DFT results

Ta5Mo2 (space group I4/mmm); HSEsol; calculated bandgap energy 0.00 eV
L12 TaRh₃, Sb substituting for Rh, 1 in 24; r²SCAN; substitutional energy 0.64 eV
ordered In₀.₅Al₀.₅Sb (space group Cm); GGA-PBEsol (remark: doubtful); average v_F 8.741 10⁵ m/s
Nb₅Mo₄Al (space group P4/mmm), (101) facet, 9.5 Å film; r²SCAN; work function Φ 3.74 eV
LiAlCu6 (space group P4/mmm); AM05 (remark: doubtful: it includes the strain energy of another functional's geometry); formation energy referenced to the Pm-3m phases of LiCu₃ and AlCu₃ -11.44 meV per atom
Y3Ru2Zn (space group P4/mmm), (101) surface, 12.9 Å film; HSE; average DOS within approximately ±0.2 eV of the Fermi level 0.475 states/eV per atom
InGa₂Te₃ (space group Cm), sheet, 1 layer; r²SCAN+D3(BJ); IP 5.25 eV
Ba8CaSe3Te6 (space group P31m); r²SCAN; hole conductivity effective mass (directional harmonic mean) 0.483 m0; formation energy referenced to the P-3m1 phases of Ca₃SeTe₂ and Ba₃SeTe₂ 19.26 meV per atom
Zr₅Ge₃ (space group Fmmm); GGA-PBEsol; average DOS within approximately ±0.4 eV of the Fermi level 0.897 states/eV per atom
CuInW₂O₈ (space group P2), neutral vacant W site (site 2 of 2), 24-atom cell; GGA-PBEsol; calculated widest band gap in the vicinity of the Fermi level 1.749 eV; calculated energy of the lowest unoccupied state relative to the highest occupied state 0.000 eV
Ta₃Nb₂Ge (space group Cmmm); r²SCAN; mean bond length at the Ta site for 8-fold coordination 2.838 Å
Zr4PdAu (space group P4/mmm); PBEsol+DMFT; largest long-lived d-shell local moment in the paramagnetic state 0.016 μ_B; largest instantaneous d-electron local moment 0.784 μ_B